First-principles data

When a freestanding (0001)-oriented film of wurtzite ZnO (P63mc, 7 cation layers thick) (2×2 cell, with 2 × (OH⁻ added on the positive face and H⁺ added on the negative face), doped with 2 N for O and 1 O vacancy per 36 Å² cell, dopants in the outermost cation layer at the polarization's negative face) is calculated with one-shot HSE06 on r²SCAN+rVV10 orbitals and geometries (remark: the same calculation in r2SCAN+rVV10 missed its lab check; unsure, as the film's gap is nearly or fully closed in r2SCAN+rVV10 with the dopants in the middle), the segregation energy from the film's middle (negative if favorable) is -1.405 eV per N.